Simulation summary

Ca2H3Cl [P-3m1] by PET-OMat-S (machine-learned potential) → average volume per atom 14.2 Å^3/atom
CaAl2Se4, slab model of the (100) surface, around 7 Å in thickness, indices relative to the ordered structure's axes by DFT (PBEsol) → calculated E_gap 2.96 eV
BaAg2Al [R-3m] by DFT (PBEsol) → ΔH_f -0.25 eV per atom
rhombohedral dibismuth triselenide, carbon atom occupying a selenium lattice site (3-fold site), dopant: C, 16.7% by r2SCAN+D3(BJ) → a-axis lattice constant 4.006 Å, c-axis length 28.19 Å, average bond length at the dopant site (3 nearest neighbors) 2.435 Å, volume change per atom -9.916 %
La2Rh4ZnGe3 [C222], As substituting for Ge (4-fold site), 1 in 9 by DFT (PBEsol) → energy of substitution -0.34 eV
Y3Rh2PdIn3 [P-62m], (10-10) face, film thickness 6.5 Å by PET-MAD-S 1.6 (machine-learned potential) → E_surf 1.36 J m⁻²
CsB3H3 [Fm-3m], neutral cesium vacancy, supercell of 28 atoms by r2SCAN meta-GGA → avg. 1NN radial relaxation around the defect (+ outward, − inward) 0.050 Å, largest displacement magnitude among host-lattice atoms 0.093 Å
Pt7PdGe2Si6 [Pm], neutral platinum vacancy (site 3 of 7), supercell size: 32 atoms, reference: pure elements by HSE06 hybrid DFT (remark: doubtful: it includes the strain energy of another functional's geometry) → formation enthalpy 1.76 eV
YSO [Cmce] by SCAN+rVV10 → calculated E_gap 1.58 eV
NiBiSe, slab model of the (001) surface, approx. thickness 9 Å, In instead of the outermost Bi by DFT (PBEsol) → electronic DOS in a window of about ±0.2 eV centered on the Fermi energy 0.560 states/eV per atom
Ta3Sn [Pm-3n], Ni substituting for Ta, 1 in 24 by r2SCAN meta-GGA → a-axis lattice constant 5.273 Å, average bond length at the dopant site (14 nearest neighbors) 3.066 Å, volume change per atom -1.119 %
Cs2AuCuSe2 [C2/m], (010) face, film thickness 10.8 Å by HSE06 hybrid DFT → calculated E_gap 1.82 eV
Sc3Rh4Zn [R-3m], (10-10) face, film thickness 6.4 Å by r2SCAN meta-GGA → average nearest-neighbor distance ⟨d_NN⟩ 2.582 Å, slab thickness d between the centres of the outermost atoms 5.277 Å, smallest interatomic separation 2.438 Å
alpha-YSF [P4/nmm], (100) surface, 9.3 Å film by HSE06 hybrid DFT → electron affinity χ 3.12 eV
RaBe2P2 [I4/mmm], (100) face, film thickness 11.3 Å by PET-MAD-S 1.6 (machine-learned potential) → E_surf 0.75 J m⁻²
YGeBi [Cmcm], (001) face, film thickness 6.2 Å by HISS (remark: doubtful: it includes the strain energy of another functional's geometry) → E_surf 0.89 J m⁻²
CaRhSi [P4/nmm], (100) face, film thickness 6.1 Å by HSE06 hybrid DFT (remark: doubtful) → electronic DOS in a window of about ±0.2 eV centered on the Fermi energy 0.536 states/eV per atom
Ca2Pd6As3 [P-62m], (10-10) face, film thickness 6.3 Å by HSE06 hybrid DFT → work function Φ 3.84 eV
YSc5N6 [P4/mmm], lead atom occupying a scandium lattice site (site 2 of 3), 1-in-20 replacement by AM05 (remark: doubtful: it includes the strain energy of another functional's geometry) → energy of substitution 6.58 eV
La8SiSb5Bi2 [Fmmm], middle pair by HSE06 hybrid DFT → electronic DOS in a window of about ±0.4 eV centered on the Fermi energy 0.333 states/eV per atom
CaY3Pt8 [P3m1], iridium atom occupying a platinum lattice site (site 2 of 4), 1-in-24 replacement by HSE06 hybrid DFT → energy of substitution 0.80 eV
Ga2I3 [P21/c], (110) face, film thickness 10.2 Å by DFT (PBEsol) (remark: doubtful: a missing or small moment may come from starting with too little spin, or none) → E_surf 0.22 J m⁻²
TaTi2SnSe8 [P3m1], neutral selenium vacancy (site 2 of 8), supercell of 36 atoms by HSE06+D3(BJ) → electronic DOS in a window of about ±0.4 eV centered on the Fermi energy 0.260 states/eV per atom
AlSnO3 [P-31m], (11-20) surface, 5.0 Å film by HSE06 hybrid DFT → calculated direct band gap 3.940 eV